Simulation summary

When Cu3NiO6 [R3] is calculated with HSE06 hybrid DFT, the total magnetic moment per atom is 0.10 μ_B/atom.

We ran r²SCAN+rVV10 on Ni2GeS4 [Pnma, no. 62] and found that its total magnetic moment per atom is 0.00 μ_B/atom.

We ran r2SCAN meta-GGA on Cs2KOsO6 [Pmn2_1, no. 31] (remark: the magnetic order is undecided) and found that its total magnetic moment per atom is 0.10 μ_B/atom.

When La4AsO2 [P1, no. 1] is calculated with r²SCAN+rVV10 (remark: the magnetic order is undecided), the total magnetic moment per atom is 0.05 μ_B/atom.

When Mg5Sn3Ge2P10 [Pna2_1, no. 33] is calculated with r2SCAN meta-GGA, the total magnetic moment per atom is 0.00 μ_B/atom.

We ran r2SCAN meta-GGA on Mg2Nb2MnIr3 [Pn-3m] (remark: the magnetic order is undecided) and found that its total magnetic moment per atom is 0.05 μ_B/atom.

When In2UO6 [P321, no. 150] is calculated with r²SCAN+rVV10, the total magnetic moment per atom is 0.00 μ_B/atom.

We ran r²SCAN+rVV10 on ZrSeS [P2/m] and found that its total magnetic moment per atom is 0.00 μ_B/atom.

We ran r2SCAN meta-GGA on Ho3Mn6Fe7B2 [P6/mmm, no. 191] (remark: 4f moments left out; the magnetic order is undecided) and found that its total magnetic moment per atom is 1.93 μ_B/atom.

We ran r²SCAN+rVV10 on pyrite-type NiS2 [Pa-3] and found that its total magnetic moment per atom is 0.00 μ_B/atom.

When TaMn2C2 [R-3m, no. 166] is calculated with DFT (PBEsol), the total magnetic moment per atom is 0.71 μ_B/atom.

We ran DFT (PBEsol) on Li2Ti3VN6 [C2/m, no. 12] and found that its total magnetic moment per atom is 0.00 μ_B/atom.

When Co2NbSi [Cmc21] is calculated with r2SCAN meta-GGA (remark: the magnetic order is undecided), the total magnetic moment per atom is 0.45 μ_B/atom.

When Ag2HgGeTe4 [I-4, no. 82] is calculated with r²SCAN+D4, the total magnetic moment per atom is 0.00 μ_B/atom.

When HfInBiSe [Cm, no. 8] is calculated with r²SCAN+rVV10, the total magnetic moment per atom is 0.01 μ_B/atom.

When Zr3Mo4Se14 [P312, no. 149] is calculated with r²SCAN+rVV10, the total magnetic moment per atom is 0.00 μ_B/atom.

When LiZn3Ti2V2N8 [P-4, no. 81] is calculated with r2SCAN meta-GGA (remark: the magnetic order is undecided), the total magnetic moment per atom is 0.04 μ_B/atom.

When YPtTiTe5 [P2_1/m, no. 11] is calculated with r²SCAN+rVV10 (remark: the magnetic order is undecided), the total magnetic moment per atom is 0.13 μ_B/atom.

When MoSeF7 [P2_1, no. 4] is calculated with r²SCAN+U+rVV10, the total magnetic moment per atom is 0.00 μ_B/atom.

When Rb3AsTeSeS2 [P2_1/c, no. 14] is calculated with HSE06 hybrid DFT, the total magnetic moment per atom is 0.00 μ_B/atom.

When CsMn2SbBr2 [P-42m, no. 111] is calculated with r²SCAN+rVV10 (remark: the magnetic order is undecided), the total magnetic moment per atom is 0.14 μ_B/atom.

We ran r²SCAN+rVV10 on BiCu3O4 [P1, no. 1] and found that its total magnetic moment per atom is 0.00 μ_B/atom.

When Sr3SnO4 [Pa-3] is calculated with r2SCAN meta-GGA, the total magnetic moment per atom is 0.00 μ_B/atom.

We ran r2SCAN meta-GGA on MnFe2Pd [P6_3/mmc, no. 194] and found that its total magnetic moment per atom is 0.00 μ_B/atom.

We ran r²SCAN+rVV10 on YZr2Te3 [C2/m, no. 12] and found that its total magnetic moment per atom is 0.00 μ_B/atom.

We ran r2SCAN meta-GGA on SnSbTe [P-3m1, no. 164] and found that its total magnetic moment per atom is 0.00 μ_B/atom.

We ran r2SCAN meta-GGA on Mn2Ti3N5 [P4/mmm, no. 123] and found that its total magnetic moment per atom is 0.17 μ_B/atom.

We ran r²SCAN+U on YCoMnF7 [P2_12_12_1, no. 19] and found that its total magnetic moment per atom is 0.00 μ_B/atom.

We ran r2SCAN meta-GGA on Zr3CoZn [P4/mmm] (remark: the magnetic order is undecided) and found that its total magnetic moment per atom is 0.20 μ_B/atom.

When Mo4Ir5Ge [Pmma] is calculated with r2SCAN meta-GGA, the total magnetic moment per atom is 0.00 μ_B/atom.

We ran r2SCAN meta-GGA on YBeO2F [Pnma, no. 62] and found that its total magnetic moment per atom is 0.00 μ_B/atom.

We ran r2SCAN meta-GGA on Cs4(CN)Cl3 [Aem2, no. 39] and found that its total magnetic moment per atom is 0.00 μ_B/atom.